Al4 As7 Ga3 In1 Sb1 (P1); PET-OMAD-S (machine-learned potential); longitudinal speed of sound in a polycrystal: 4.773 km/s; transverse speed of sound in a polycrystal: 2.679 km/s; elastic Debye temperature: 306.7 K